Simulation summary

Compound  Space group  Case  Functional  Remark  Result
Ge(100)-(2×1), with one SH and one H on each dimer, and every SH on the same side of the row  -  etch step (*Ge)2(*GeH)Ge(SH) + HF(g) → (*Ge)2(*GeH)GeF + H2S(g) (HF replacing SH), at the Ge that starts bonded to S at 2.27, Ge at 2.45, Ge at 2.46 and Ge at 2.51 Å, whose 2.27 Å bond breaks, 1.28 nm² cell  transition-state theory on HSE06-D3(BJ)//r2SCAN+rVV10 with a ωB97M-V cluster correction  r2SCAN+rVV10 missed its lab check on barriers  log₁₀ of the barrier-crossing rate (s⁻¹ per free site) from the gas phase at 25 °C and 1 Torr -12.2; log₁₀ of the barrier-crossing rate (s⁻¹ per free site) from the gas phase at 250 °C and 1 Torr -5.7; log₁₀ of the barrier-crossing rate (s⁻¹ per free site) from the gas phase at 600 °C and 1 Torr -2.2; log₁₀[k(25 °C)/s⁻¹] for reaction from the adsorbed complex -8.7; log₁₀[k(250 °C)/s⁻¹] for reaction from the adsorbed complex 0.4; log₁₀[k(600 °C)/s⁻¹] for reaction from the adsorbed complex 5.3
W2C (ditungsten carbide)  P-31m, #162  Nb(i) diffusion  optB86b-vdW on r2SCAN geometries  not checked against measurements  activation energy for migration in the [001] direction 1.61 eV; Em (3D) 1.64 eV; solution energy at the highest saddle point, relative to bulk Nb 6.77 eV; relative energy of the true interstitial configuration, referenced to the most stable configuration with the atom on a host site 0.51 eV; diffusion barrier between interstitial sites, excluding paths that rest on a host atom's site 1.13 eV
near-interfacial V_O defect containing 2 added H atoms, a-HfO2 on a-SiO2  -  5.5 Å from interface 1 on the amorphous SiO2 side  HSE06  one site in one model; the passivant doesn't stay bonded at the defect; its depth differs with its charge; not checked against measurements  total energy gain from adding 2 free H atoms, charge state +2 throughout 7.03 eV; −ΔE for the capture of 2 free H atoms, EF at the VBM of a-HfO2 8.41 eV
4H-silicon carbide  -  Be(Si)–F(C) center, 4H polytype, charge 0, spin 1/2, on the hexagonal site of Si and the quasi-cubic site of C, about C1 symmetry, nucleus: Be with 3 C at 1.79 to 1.80 Å, part of the defect, 3.58 Å from the atom with the most spin  HSE06  this charge is never the stable one  ⁹Be hyperfine tensor principal value of least absolute size 0.00 MHz; intermediate-magnitude principal ⁹Be hyperfine value 0.19 MHz; principal ⁹Be hyperfine coupling largest in magnitude -1.06 MHz
amorphous 10:1:1 indium-gallium-zinc oxide  -  Ga atom (bonded to 4 O; 3.83 Å from the defect) at an O vacancy with one H 2.3 Å away (charge -1; as H on metal; the missing O was bonded to 3 In; the metals nearest to the vacant site are In at 1.5 Å, In at 1.9 Å, In at 2.3 Å, In at 3.1 Å and In at 3.5 Å)  r2SCAN  such values missed their lab check; a learned potential made the glass; it may ionize in a larger cell; metals trap two of the electrons, and in HSE06 such forms are almost never as stable as charge +1; the sign means little, as η is near 1  C_Q (e²qQ/h) of ⁷¹Ga 14.0 MHz; EFG asymmetry parameter η 0.94
SiHCl3* ⟶ SiCl3* + H* on a 20.2 nm⁻² Rh-precovered, Si-terminated RhSi(011) surface (MnP type, b < a < c)  -  1.58 nm² surface supercell  harmonic transition-state theory on optB88-vdW//rev-vdW-DF2  the same calculation in rev-vdW-DF2 missed its lab check on clean surfaces' barriers; the path may rise further; only an estimate, as no saddle converged; may be too fast, as any rise to the separated fragments isn't counted; further bonds break past the saddle  log10 of the reactive sticking probability at 300 °C 0.0
wurtzite GaN  P63mc  Ca on Ga's site next to Li on Ga's site, charge -2, spin 1/2, about Cs symmetry, nucleus: Ga with 4 N at 1.90 to 1.96 Å, 1.9 Å from the atom with the most spin, mean of 2 alike  r2SCAN on HSE06 geometries  the isotropic part lacks core polarization; in a test radical the isotropic part was over 25% off the all-electron value  Fermi contact term for ⁶⁹Ga -104 MHz; axial hyperfine coupling constant b of ⁶⁹Ga (with A∥ = a + 2b) -1.72 MHz
P-4m2 InAlP2 doped with 1.4×10²¹ cm⁻³ Cd (12.5% of the Al sites)  -  ordered-alloy model without spin-orbit coupling, periodic arrangement of neutral dopant atoms, undoped bulk r2SCAN cell dimensions  TASK on r2SCAN geometries  not checked against measurements  host-core-aligned shift of the valence band maximum (VBM) with doping 0.127 eV; unfolded spectral weight of the valence band maximum 91 %; projection of the VBM state onto Cd 3.4 %; CBM shift upon doping, with host-core alignment 0.103 eV; unfolded spectral weight of the conduction band minimum 95 %; atom-projected weight of Cd at the conduction band edge EC 1.8 %
InGaZnO4 (amorphous, quench rate = 3 K/ps)  -  O atom (bonded to 2 In, 1 Ga and 1 Zn; to 1 In, 1 Ga and 1 Zn without the defect; 2.65 Å from the defect) at an O vacancy with one H 3.7 Å away (charge -1; as H on metal; the missing O was bonded to 1 In, 1 Ga and 2 Zn; the metals nearest to the vacant site are Ga at 1.2 Å, Ga at 1.7 Å, Ga at 2.8 Å, Zn at 3.0 Å and In at 3.3 Å)  r2SCAN  not checked against measurements; a learned potential made the glass; it may ionize in a larger cell; metals trap two of the electrons, and in HSE06 such forms are almost never as stable as charge +1; without the cell's charged background, about 0.2 eV higher per unit of positive charge; with the core hole its sign may differ  O 1s binding energy shift in the initial-state approximation, relative to the O mean in the pristine film 0.57 eV; initial-state contribution to the O 1s binding energy shift, referenced to the same atom with no defect present 0.24 eV
orthorhombic (Pca2_1) Hf0.5Zr0.5O2(111) ferroelectric capacitor with Ru(0001) electrodes at zero bias  -  6 cation planes thick, ordered alloy, hcp Ru strained to fit the film, abrupt single-domain model, polarization counted from cubic fluorite, with Hf in place of all the outermost cations at its top interface, at the bottom electrode  RPBE on r2SCAN+rVV10 geometries  the same calculation in r2SCAN+rVV10 missed its lab check; includes any change in the interface's bonding  switching-induced shift of the electron injection barrier (P away from minus toward the electrode) -0.21 eV
shorted MIM structure with tantalum-terminated TaN(111) plates and a (100)-oriented P42/nmc HfO2 dielectric  -  thickness 8 cation planes, lattice fixed to that of the polar phase, pseudocubic notation, in-plane fourfold axis along the long axis of the polar phase, rocksalt TaN electrodes matched to the film, abrupt single-domain  r2SCAN+rVV10  not checked against measurements; an electrode reconstructed  zero-field out-of-plane polarisation of the structure at the film centre, referenced to the cubic fluorite phase 2.7 μC/cm2; electric displacement field at the center of the film 2.7 μC/cm2; mid-film strain along the film normal, referenced to bulk with identical in-plane lattice constants 0.1 %
a-InGaO (In:Ga = 1:2)  -  Ga atom (bonded to 5 O; to 4 O without the defect; 2.44 Å from the defect) at an O vacancy holding two H (charge +2; as one H on metal and a hydroxyl; the missing O was bonded to 1 In and 2 Ga; nearest metals Ga at 1.9 Å, In at 2.2 Å, Ga at 2.5 Å, Ga at 2.8 Å and Ga at 3.6 Å)  r2SCAN  such values missed their lab check; a learned potential made the glass  C_Q (e²qQ/h) of ⁷¹Ga -16.5 MHz; EFG asymmetry parameter η 0.60
monoclinic hafnium oxide  P21/c, #14  In(Hf)–S(O) center, global-minimum configuration found for each charge state  DD-r2SCAN  not checked against measurements  relaxation volume at charge -1, Fermi level at the top of the valence band 8.7 Å^3; defect relaxation volume in charge state -1 at EF = E_CBM 7.5 Å^3; rate of change of the formation energy with equibiaxial tensile strain in (001), charge -1, Fermi level at the top of the valence band -315 meV/%; formation energy change per unit tensile strain under [100] uniaxial stress, q = -1, EF at the valence band maximum -76 meV/%
amorphous 1:2:1 indium-gallium-zinc oxide  -  O vacancy holding two H (charge +2)  r2SCAN  not checked against measurements; a learned potential made the glass; without the cell's charged background, about 0.2 eV higher per unit of positive charge; with the core hole its sign may differ; some sites include a lasting rearrangement of the glass  initial-state O 1s core-electron binding energy shift (ΔCEBE) from the same atoms in the defect-free host, averaged over non-hydroxyl O within 4 Å of the defect, mean of 8 sites sampled 0.19 eV; initial-state O 1s ⟨EB(with defect) − EB(without defect)⟩ over the same non-OH O atoms within 4 Å of the defect (minimum of 8 sites) 0.07 eV; initial-state O 1s binding energy shift (averaged over non-hydroxyl O within 4 Å of the defect, relative to the same atoms in the defect-free structure, maximum of 8 sites) 0.36 eV
interstitial H near the interface of HfO2 on GaAs(110)  -  5.4 Å into the amorphous HfO2 from interface 1, the upper (110) face of GaAs against HfO2, bonded to 1 O at charge +1, bonded to 2 Hf at charge -1  HISS  one site in one model; the same calculation in HSE06 missed its lab check  defect transition level (+1/-1) above EV of GaAs 0.26 eV
clean InP(110) surface  -  surface P atom (bonded to 3 In, and to In of the adsorbate; 0.1 Å below the adsorbate-free surface's top heavy atom) beside reacted InMe3 (split into C2H6In (on In and P) and CH3 (on P)), θ = 0.68 nm⁻²  r2SCAN ΔSCF on r2SCAN+rVV10 geometries  its lab check passed, but had no case like this; other products may be lower  EB(P 2p3/2) (adsorbate-free surface E_vac = 0, calibrated to one experimental line) 133.42 eV; phosphorus 2p3/2 core-electron binding energy shift (ΔCEBE) from the same level in the substrate 0.10 eV; P 2p3/2 BE shift from the substrate line (initial-state part only) 0.03 eV; relaxation contribution to the P 2p3/2 chemical shift with respect to the substrate peak 0.07 eV
a-GaZnO (Ga:Zn = 2:1)  -  Ga atom (bonded to 4 O at 1.80 to 1.90 Å) (the higher in coupling of 2 such), defect-free quenched configuration #5  r2SCAN  such values missed their lab check; a learned potential made the glass; the sign means little, as η is near 1  C_Q (e²qQ/h) of ⁷¹Ga 22.6 MHz; EFG asymmetry parameter η 0.90
HfZrO4  Pc  Pt on Hf's site, polar orthorhombic phase, Hf and Zr in alternate (001) planes, charge +1, spin 1/2, about C1 symmetry, nucleus: Zr with 7 O at 2.01 to 2.38 Å, 2.38 Å from the atom with the most spin  HSE06  hardly checked against measurements for such a metal; the isotropic part is numerically unsure by about 3 MHz; the isotropic part lacks core polarization  isotropic ⁹¹Zr HFCC 6.12 MHz
alpha-quartz GeO2  P3121  Al on Ge's site, charge 0, spin 1/2, about C1 symmetry, nucleus: O with 1 Ge at 1.82 Å and 1 Al at 1.87 Å, with the most spin  r2SCAN on HSE06 geometries  HSE06, which gave the structure, may spread the hole too far  ¹⁷O NQCC -9.47 MHz; net spin within the atom's Voronoi cell 0.677 electrons
ZrSSe stacked AbC AcB on a ZrSe2 layer, its Se side down and S side up (Se-Zr-S)  -  site order bottom to top, uppercase = anion, coherently strained layers  optB86b-vdW  not checked against measurements  electrostatic potential difference (vacuum above minus vacuum below) 132.8 mV; wavenumber of the rigid-layer shear mode 14.9 cm-1; layer-breathing mode (LBM) frequency for rigid layers 33.9 cm-1
vacancy-compensated monoclinic P21/c HfO2 (6.25 cation% La, 1.56% of O sites vacant) with the dopants in successively filled adjacent cation layers perpendicular to [010] of the polar phase  -  Hf30La2O63 supercell, cell shape and volume relaxed to zero stress  HSE06  not checked against measurements  mean high-frequency relative permittivity 4.25
WSi2  -  step along [001] on the (110) surface, C11b structure, unreconstructed, one layer high, from the vicinal (320) surface with terraces 11.3 Å wide  r2SCAN+rVV10 on rescaled PBEsol geometries  such dipoles came out smaller than the few measured ones  step-edge dipole p_step per unit cell along the step (positive if the work function drops) -0.571 D
beta-Ga2O3  C2/m  Fe on Ga's site next to Li on Ga's site, charge -2, spin 5/2, on the Ga site with 6 O at a mean 2.00 Å and the Ga site with 6 O at a mean 2.00 Å, about C1 symmetry, nucleus: Fe with 6 O at 1.86 to 2.24 Å, part of the defect and with the most spin  DD-PBE0 on HSE06 geometries  transition-metal guests' couplings missed their lab check; the orbital term is left out, and may be large  ⁵⁷Fe Fermi contact coupling -21.0 MHz; ⁵⁷Fe dipolar hyperfine parameter A_dip (A∥ = A_iso + 2A_dip) 0.11 MHz
H-transfer step from adsorbed CH2CHCHCH to the Ir(100) surface, CH2CHCHCH* → CH2CHCCH* + H*  -  -  harmonic transition-state theory on r2SCAN+rVV10//rev-vdW-DF2  the same calculation in rev-vdW-DF2 missed its lab check on barriers  log10 of the forward rate coefficient in s⁻¹ at 200 °C 10.9; log10 of the forward rate coefficient in s⁻¹ at 300 °C 11.3; log10 of the forward rate coefficient in s⁻¹ at 400 °C 11.6; common logarithm of the rate constant of the back reaction in s⁻¹ per site, at 300 °C and unit coverages 6.1